compound, symmetry, method, result
ordered Ga0.5In0.5As, R-3m, r2SCAN, density 6.633 g/cm³; mean distance to the nearest neighbour 2.718 Å; lattice constant a 3.894 Å; lattice constant c 19.13 Å; mean distance from the In site to its 6 nearest neighbours 2.838 Å
AlGaSc2N4, R3m, PET-MAD-S 1.6 (machine-learned potential), energy of formation -1.49 eV/atom